Computed values

compound & space group & system & functional & volume [Å³/atom] \\
\hline
Zr$_3$Sc$_3$Ru$_2$Pd$_4$ & I4/mmm & -1.6% isotropic strain within the (110) plane & hybrid DFT (HSE06) & 17.4 \\